Simulation summary

1. GdCdIn2 (Cmcm): r2SCAN largest site-resolved magnetic moment 7.23 μB, magnetization 0.00 T, abs(P(E<sub>F</sub>)) 0.00 %, E(lowest non-FM order) − E(FM) -31 meV per magnetic atom
2. Tm<sub>6</sub>CoBi<sub>2</sub> (#189): r2SCAN (remark: 4f moments left out) largest site-resolved magnetic moment 1.18 μB, magnetization 0.15 T, abs(P(E<sub>F</sub>)) 45 %, E(lowest non-FM order) − E(FM) 72 meV per magnetic atom
3. Ti<sub>7</sub>Nb(CO<sub>3</sub>)<sub>16</sub> (#2): r²SCANh (remark: the magnetic order is undecided) largest site-resolved magnetic moment 0.39 μB, magnetization 0.01 T
4. Ba<sub>4</sub>Dy<sub>2</sub>Cu<sub>6</sub>NiO<sub>15</sub> (#65): r2SCAN (remark: 4f moments left out) largest site-resolved magnetic moment 0.71 μB, magnetization 0.00 T, abs(P(E<sub>F</sub>)) 0.00 %, E(lowest non-FM order) − E(FM) -28 meV per magnetic atom
5. Mg<sub>4</sub>PdIn<sub>8</sub>Sn<sub>3</sub>As<sub>16</sub> (#119): r2SCAN largest site-resolved magnetic moment 0.17 μB, magnetization 0.00 T, abs(P(E<sub>F</sub>)) 0.00 %, E(lowest non-FM order) − E(FM) -4 meV per magnetic atom
6. Li<sub>2</sub>Mn<sub>2</sub>Si<sub>4</sub>O<sub>11</sub> (#2): r²SCAN+U (remark: the magnetic order is undecided) largest site-resolved magnetic moment 4.22 μB, magnetization 0.00 T, E(lowest non-FM order) − E(FM) -1 meV per magnetic atom
7. Ca<sub>2</sub>CrO<sub>4</sub> (#62): r²SCAN+U (remark: the magnetic order is undecided) largest site-resolved magnetic moment 1.51 μB, magnetization 0.23 T, E(lowest non-FM order) − E(FM) 0.0 meV per magnetic atom
8. Ba<sub>5</sub>Ru<sub>2</sub>O<sub>10</sub> (#194): r2SCAN largest site-resolved magnetic moment 1.43 μB, magnetization 0.00 T, E(lowest non-FM order) − E(FM) -43 meV per magnetic atom